compound, system, theory, remark, result
the gas-phase ligand exchange MoCl4 + SiH2I2 → MoCl3I + SiH2ClI, -, CCSD(T)//ωB97X-D3(BJ), not checked against measurements, enthalpy change from reactants to products at 298 K -26.8 kJ mol⁻¹
gas-phase reaction SiH3OC(CF3)(CHC(CF3)(O)) → SiH3OC(CF3)(CHCO) + CF3, -, PBE0-D3(BJ), not checked against measurements, "molar enthalpy of reaction at 298 K 323.2 kJ mol⁻¹; Δ_rS(298 K, 1 bar) 210 J/(mol K)"
gas-phase reaction Al(CH3CH(CH3)O)(N(CH3)2)2 → Al(N(CH3)2)2 + CH3CH(CH3)O, -, PBE0-D3(BJ), not checked against measurements, "molar enthalpy of reaction at 298 K 457.6 kJ mol⁻¹; Δ_rS(298 K, 1 bar) 187 J/(mol K)"
gas-phase ligand exchange Rh(CH2CHCHCH2)Cp + AlCl3 → Rh(CH2CHCHCH2)Cl + AlCpCl2, -, CCSD(T)//ωB97X-D3(BJ), not checked against measurements, enthalpy change from reactants to products at 298 K 172.4 kJ mol⁻¹
gas-phase reaction cyclo[CH(CH3)CH2CH2CH2CH2CH2] → cyclo[C(CH3)CH2CH2CH2CH2CH] + H2, -, r2SCAN-D4//PBE0-D3(BJ), not checked against measurements, molar enthalpy of reaction at 298 K 113.2 kJ mol⁻¹
bimolecular oxidative-addition reaction between Ni(PF3)3(g) and Si2H6(g) producing Ni(SiH3)2(PF3)3(g), -, PW6B95-D3(BJ)//ωB97X-D3(BJ), the same calculation in ωB97M-V missed its lab check on transition metals' reaction enthalpies, enthalpy change from reactants to products at 298 K -64.6 kJ mol⁻¹
gas-phase reaction BHI2 → BI2 + H, -, PBE0-D3(BJ), not checked against measurements, "molar enthalpy of reaction at 298 K 406.2 kJ mol⁻¹; Δ_rS(298 K, 1 bar) 117 J/(mol K)"
gas-phase reaction SiMe2(OMe)2 + NH3 → SiMe2(NH2)(OMe) + MeOH, -, CCSD(T)//PBE0-D3(BJ), not checked against measurements, "reaction enthalpy change, ΔH_rxn (298 K) 52.6 kJ mol⁻¹"
gas-phase reaction WO2I2 → WO2I + I, -, PBE0-D3(BJ), not checked against measurements, "molar enthalpy of reaction at 298 K 311.1 kJ mol⁻¹; Δ_rS(298 K, 1 bar) 148 J/(mol K)"
gas-phase oxidative addition Ru(chd)(CO)2 + SiH2Cl2 → RuH(SiHCl2)(chd)(CO)2, "chd: 1,3-cyclohexadiene", ωB97M-V//ωB97X-D3(BJ), "this method missed its lab check on transition metals' reaction enthalpies; a species has a lower, rearranged form; the bond is only partly broken in the product", enthalpy change from reactants to products at 298 K -135.3 kJ mol⁻¹; Gibbs free energy of reaction at 100 °C and 1 bar -64.8 kJ mol⁻¹; Gibbs free energy of reaction at 200 °C and 1 bar -45.3 kJ mol⁻¹; Gibbs free energy of reaction at 300 °C and 1 bar -25.9 kJ mol⁻¹; Gibbs free energy of reaction at 400 °C and 1 bar -6.6 kJ mol⁻¹
gas-phase abstraction Ru(dmbd)(CO)3 + Cl → Ru(CH3C(CH2)C(CH2)CH2)(CO)3 + HCl, "dmbd: 2,3-dimethylbutadiene", PBE0-D3(BJ)//ωB97X-D3(BJ), the same calculation in ωB97M-V missed its lab check on transition metals' reaction enthalpies, enthalpy change from reactants to products at 298 K -47.2 kJ mol⁻¹
the gas-phase reaction SiH2Br2 + H2O → SiHBr2(OH) + H2, -, CCSD(T)//PBE0-D3(BJ), -, "reaction enthalpy change, ΔH_rxn (298 K) -95.7 kJ mol⁻¹"